Simulation summary

orthorhombic InAg$_2$SrGe in Imm2 / DFT-r2SCAN / DOS near E$_F$ (about ±0.2 eV): 0.374 states/eV per atom
tetragonal Al$_6$AgBa in P4/mmm / DFT-HSE06 / DOS near E$_F$ (about ±0.2 eV): 0.260 states/eV per atom
YRhAuCu in Pmmm, on the lattice of YRhAuAg / optB88-vdW / DOS near E$_F$ (about ±0.2 eV): 0.164 states/eV per atom / mean Fermi speed: 6.674 10⁵ m/s
monoclinic Ti$_2$SnSe$_6$ in C2/m / rVV10 (remark: doubtful) / DOS near E$_F$ (about ±0.2 eV): 0.268 states/eV per atom
orthorhombic IrCr$_2$ in Cmcm, +1.12% shear strain between [100] and [010] / HISS (remark: doubtful: the cell isn't fully relaxed) / DOS near E$_F$ (about ±0.2 eV): 0.465 states/eV per atom / energy relative to the unstrained structure: 0.090 meV per atom / τ: 1.531 GPa
hexagonal GaAuZr in P6$_3$mc / rSCAN / DOS near E$_F$ (about ±0.2 eV): 0.284 states/eV per atom / energy per atom referenced to the F-43m structure: -48.11 meV per atom
Al3PBi2 in P3m1 / DFT-PBEsol / DOS near E$_F$ (about ±0.2 eV): 0.054 states/eV per atom / G$_{VRH}$: 25.82 GPa / VRH Young's modulus: 66.47 GPa / elastic stiffness c11: 89.06 GPa / elastic stiffness c12: 35.97 GPa / elastic stiffness c13: 28.62 GPa
hexagonal Au$_2$ScInSi$_2$ in P-6m2 / DFT-HSE06 / DOS near E$_F$ (about ±0.2 eV): 0.231 states/eV per atom / G$_{VRH}$: 52.70 GPa / VRH Young's modulus: 135.4 GPa / elastic stiffness c11: 208.4 GPa / elastic stiffness c12: 96.13 GPa / elastic stiffness c13: 50.36 GPa